DFT results

[optB88-vdW//rev-vdW-DF2] CH3C(C)CH2(ads) → CH3C(C)CH(ads) + H(ads) on the Ru(10-15) surface (remark: the same calculation in rev-vdW-DF2 missed its lab check): forward barrier Ea,fwd, referenced to the adsorbed reactant = 0.30 eV
[RPBE//rev-vdW-DF2] chlorine loss from adsorbed SiCl2N(CH3)2 (SiCl2N(CH3)2* → SiClN(CH3)2* + Cl*) on the Si/Ti-terminated C54-TiSi2(131) slab with bulk axes a < b < c (remark: a reactant or product has no intact minimum): forward barrier Ea,fwd, referenced to the adsorbed reactant = 0.04 eV
[optB88-vdW//rev-vdW-DF2] surface decomposition of CH3CH2CH2CH3* to CH3CH2CH2CH2* + H* on the Si termination of Mo3Si(110) (remark: the same calculation in rev-vdW-DF2 missed its lab check; the barrier may be too low, as DFT didn't follow the whole path): forward barrier Ea,fwd, referenced to the adsorbed reactant = 1.15 eV, TS energy vs. gas-phase reactant = 0.65 eV
[r2SCAN+rVV10//rev-vdW-DF2] the reaction cyclo[C(CH2CH3)(SiH2)CHCHCHCH]* → (EtCp)* + SiH2* on Ni-terminated δ-Ni2Si(100) (axes b < a < c) (remark: the same calculation in rev-vdW-DF2 missed its lab check): forward barrier Ea,fwd, referenced to the adsorbed reactant = 1.07 eV
[RPBE//rev-vdW-DF2] AlHCl2(ads) → AlCl2(ads) + H(ads) on the Rh(111) surface: forward barrier Ea,fwd, referenced to the adsorbed reactant = 0.03 eV, TS energy vs. gas-phase reactant = -1.91 eV
[optB88-vdW//rev-vdW-DF2] the reaction CHNH* → CH* + NH* on Mo/Si-terminated tetragonal MoSi2(110) (remark: the same calculation in rev-vdW-DF2 missed its lab check): forward barrier Ea,fwd, referenced to the adsorbed reactant = 1.15 eV
[r2SCAN+rVV10//rev-vdW-DF2] the reaction CH3NHCH2* → CH3NHCH* + H* on Mo(110) (remark: the same calculation in rev-vdW-DF2 missed its lab check): forward barrier Ea,fwd, referenced to the adsorbed reactant = 0.56 eV
[rev-vdW-DF2] surface decomposition of SiFCH3* to SiCH3* + F* on the Si termination of NbSi2(10-12) (remark: this method missed its lab check; the surface itself rearranges): forward barrier Ea,fwd, referenced to the adsorbed reactant = 0.30 eV
[optB88-vdW//rev-vdW-DF2] dissociation of MoO(OH)N* into MoON* and OH* on Mo/N-terminated β-Mo2N(001) (remark: the same calculation in rev-vdW-DF2 missed its lab check): forward barrier Ea,fwd, referenced to the adsorbed reactant = 1.07 eV
[r2SCAN+rVV10//rev-vdW-DF2] OC(O)CFO(ads) → CFC(O)O(ads) + O(ads) on the Cu(111) surface (remark: the same calculation in rev-vdW-DF2 missed its lab check): forward barrier Ea,fwd, referenced to the adsorbed reactant = 2.15 eV
[r2SCAN+rVV10//rev-vdW-DF2] cyclo[C(CH2CH3)(SiI3)CHCHCHCH](ad) → C2H5C5H4(ad) + SiI3(ad) on NiSi2(111) (Si-terminated) (remark: the same calculation in rev-vdW-DF2 missed its lab check): forward barrier Ea,fwd, referenced to the adsorbed reactant = 1.06 eV, TS energy vs. gas-phase reactant = -0.15 eV
[r2SCAN+rVV10//rev-vdW-DF2] Co(CH2CCH2)(CO)3(ads) → Co(CO)3(ads) + CH2CCH2(ads) on Co(0001) (remark: the same calculation in rev-vdW-DF2 missed its lab check; its magnetic state may differ from rev-vdW-DF2's): forward barrier Ea,fwd, referenced to the adsorbed reactant = 0.51 eV
[optB88-vdW//rev-vdW-DF2] elementary step Al(CH2CHCH2)(C2H5)2* → Al(C2H5)2* + CH2CHCH2* on IrAl(110) with mixed Al/Ir termination (remark: the same calculation in rev-vdW-DF2 missed its lab check): forward barrier Ea,fwd, referenced to the adsorbed reactant = 0.44 eV, TS energy vs. gas-phase reactant = -2.33 eV
[r2SCAN+rVV10//rev-vdW-DF2] CH3C(O)CC(CH3)O(ads) → CH3C(C)O(ads) + CH3CO(ads) on Ir(111) (remark: the same calculation in rev-vdW-DF2 missed its lab check): forward barrier Ea,fwd, referenced to the adsorbed reactant = 0.74 eV
[r2SCAN+rVV10//rev-vdW-DF2] dissociation of adsorbed SiF2I into SiFI* and F* on Si-terminated t-WSi2(112) (tetragonal) (remark: the same calculation in rev-vdW-DF2 missed its lab check): forward barrier Ea,fwd, referenced to the adsorbed reactant = 0.38 eV
[RPBE//rev-vdW-DF2] the reaction AlH3(N(CH3)3)* → AlH3* + N(CH3)3* on Al/Rh-terminated RhAl(110) (remark: it probably has a faster way to split): forward barrier Ea,fwd, referenced to the adsorbed reactant = 0.81 eV, TS energy vs. gas-phase reactant = -1.43 eV
[rev-vdW-DF2] TiBr* → Ti* + Br* on Al-terminated γ-TiAl(110) (remark: this method missed its lab check): forward barrier Ea,fwd, referenced to the adsorbed reactant = 0.90 eV
[RPBE//rev-vdW-DF2] Cl elimination from adsorbed cyclo[C(CH2CH3)(SiCl2)CHCHCHCH] to adsorbed cyclo[C(CH2CH3)(SiCl)CHCHCHCH] plus adsorbed Cl on the Si-terminated CoSi2(111) surface: forward barrier Ea,fwd, referenced to the adsorbed reactant = 0.05 eV
[r2SCAN+rVV10//rev-vdW-DF2] the reaction SiHCH3* → CH3* + SiH* on Si-terminated ZrSi2(021) (axes c < a < b) (remark: the same calculation in rev-vdW-DF2 missed its lab check): forward barrier Ea,fwd, referenced to the adsorbed reactant = 1.55 eV
[rev-vdW-DF2] elementary step AlH(CH3)Br* → AlHBr* + CH3* on Al3Sc(111) with mixed Al/Sc termination (remark: this method missed its lab check): forward barrier Ea,fwd, referenced to the adsorbed reactant = 0.78 eV, TS energy vs. gas-phase reactant = -1.01 eV
[RPBE//rev-vdW-DF2] reaction Ru(chd)* → Ru* + chd* on Al-terminated RuAl(100) precovered with 9.3 Al per nm², 1.07 nm² cell, chd: 1,3-cyclohexadiene (remark: only an estimate, as no saddle converged): forward barrier Ea,fwd, referenced to the adsorbed reactant = 1.78 eV, reverse barrier referenced to the products adsorbed separately = 0.88 eV
[optB88-vdW//rev-vdW-DF2] the reaction C2H6* → C2H5* + H* on Al/Ni-terminated NiAl(110) (remark: the same calculation in rev-vdW-DF2 missed its lab check): forward barrier Ea,fwd, referenced to the adsorbed reactant = 1.42 eV, TS energy vs. gas-phase reactant = 1.17 eV
[optB88-vdW//rev-vdW-DF2] CH4* dissociation to CH3* + H* over the Ru/Si-terminated CsCl-type RuSi(110) slab (remark: the same calculation in rev-vdW-DF2 missed its lab check): forward barrier Ea,fwd, referenced to the adsorbed reactant = 1.11 eV, TS energy vs. gas-phase reactant = 0.95 eV
[optB88-vdW//rev-vdW-DF2] BH2(ads) → BH(ads) + H(ads) on the Ni(111) surface (remark: the same calculation in rev-vdW-DF2 missed its lab check): forward barrier Ea,fwd, referenced to the adsorbed reactant = 0.15 eV
[rev-vdW-DF2] reaction Al(N(CH3)2)(CH3)* → Al(CH3)* + N(CH3)2* on W(110) (remark: this method missed its lab check): forward barrier Ea,fwd, referenced to the adsorbed reactant = 0.30 eV
[rev-vdW-DF2] splitting of surface-bound CH2CHCCH into surface-bound CHCHCCH and one hydrogen adatom on the nickel/silicon-terminated (010) face of NiSi (b the shortest axis, c the longest) (remark: this method missed its lab check): forward barrier Ea,fwd, referenced to the adsorbed reactant = 0.99 eV, TS energy vs. gas-phase reactant = -2.47 eV
[r2SCAN+rVV10//rev-vdW-DF2] surface decomposition of CHOH* to HCO* + H* on the Al termination of Al3Ti(110) (remark: the same calculation in rev-vdW-DF2 missed its lab check): forward barrier Ea,fwd, referenced to the adsorbed reactant = 0.63 eV
[optB88-vdW//rev-vdW-DF2] reaction C2* → 2 C* on Sc/Si-terminated ScSi(010) (axes c < a < b) (remark: the same calculation in rev-vdW-DF2 missed its lab check): forward barrier Ea,fwd, referenced to the adsorbed reactant = 2.50 eV